First-principles data

r²SCAN predicts that GdIr (Cmcm) has an E_f of -0.7 eV/atom.